First-principles data

TiN in Fm-3m, A step (close-packed, with a square microfacet) on the N-ended (111) surface, unreconstructed, one layer high, from the vicinal (335) surface with terraces 9.5 Å wide, lowest-energy edge termination in PBEsol at midway chemical potentials, whose least coordinated atom is N with 3 neighbours, with 0.33 fewer N atoms per period than the crystal and its terraces would have, mean over the N atoms with 3 neighbours within 2.53 Å by PBEsol -> outward displacement from the bulk site (normal to the vicinal surface) -0.20 Å, mean change in its bond lengths from the bulk -9.6 %